Calculated properties

## alpha-quartz SiO2 (P3221), interstitial O, charge +1, spin 1/2, about C1 symmetry, nucleus: Si with 4 O at 1.60 to 1.63 Å, 4.03 Å from the atom with the most spin
DD-PBE0 on HSE06 geometries results
spin density integrated over the atom's Voronoi cell: 0.000 electrons

## 4H-SiC, complex of carbon on the silicon site and silicon on the carbon site, 4H polytype, charge 0, Cs symmetry, local vibrational mode: the 4th highest of 4, mainly a stretch of C-C, in a phonon gap
r²SCAN results
remark: its lab check passed, but had no case like this
Δω_harm (¹²C→¹³C at defect C): -2.8 1/cm
change in harmonic wavenumber when one carbon-12 atom 1.67 Å from the defect's carbon is replaced by carbon-13: -16.4 1/cm

## gas-phase reaction Hf(NMe2)4(PMe3) → Hf(NMe2)4 + PMe3
r2SCAN-D4//PBE0-D3(BJ) results
remark: not checked against measurements
bond dissociation enthalpy (BDE) at 298 K: 47.9 kJ/mol

## the reaction CoH(PF3)4(g) + 2 SiH2I2(g) → CoSi(s) + SiI4(g) + 4 PF3(g) + 5/2 H2(g)
RPBE//rev-vdW-DF2 results
remark: this method missed its lab check, putting depositions too far uphill
ΔEel for the reaction: 0.46 eV
Gibbs free energy of reaction at 200 °C and 1 bar partial pressure of each gas: -2.80 eV
Gibbs free energy of reaction at 300 °C and 1 bar partial pressure of each gas: -3.40 eV
Gibbs free energy of reaction at 400 °C and 1 bar partial pressure of each gas: -4.00 eV

## HF adsorbed on Ru/Si-terminated CsCl-type RuSi(110)
rev-vdW-DF2 results
F–H bond length in the adsorbate: 0.95 Å

## ZnMe2 adsorbed on hydroxylated monoclinic HfO2(-111), with 2.3 terminal OH and 2.3 bridging OH per nm², non-dissociative adsorption, θ = 0.76 nm⁻²
rev-vdW-DF2//r2SCAN+rVV10 results
remark: not checked against measurements
E_slab+ads − E_slab − E_ads,free: -0.72 eV

## amorphous InGaZnO4 (cooled at 3 K/ps), O atom (bonded to 3 In and 1 Zn; to 3 In without the defect; 3.69 Å from the defect) at an O vacancy holding one H (charge -1; as H on metal; the missing O was bonded to 1 In, 1 Ga and 2 Zn; nearest metals Zn at 1.6 Å, Zn at 1.9 Å, Ga at 2.2 Å, In at 2.6 Å and Ga at 3.0 Å)
r²SCAN results
remark: not checked against measurements; a learned potential made the glass; metals trap two of the electrons, and in HSE06 such forms are almost never as stable as charge +1; without the cell's charged background, about 0.2 eV higher per unit of positive charge; with the core hole its sign may differ
O 1s BE shift (initial state only) vs. mean O BE of the defect-free film: -0.36 eV
initial-state O 1s core-level binding energy shift relative to the same atom in the defect-free structure: 0.21 eV

## rutile cell of 8 TiO₂ formula units with 2 Ti replaced with Al and 1 O atom removed, lowest arrangement found, (100) film at 0% biaxial strain, space group Cm, the ideal rutile cell's axes, single domain at 0 K and fixed strain
GGA-PBEsol results
remark: the same calculation in r2SCAN+rVV10 missed its lab check; undoped rutile TiO2 comes out much too soft
minimum eigenvalue of the total (electronic + ionic) dielectric tensor: 28.2
intermediate principal static relative permittivity: 29.4
largest principal component of the total (electronic + ionic) static dielectric tensor: 78.4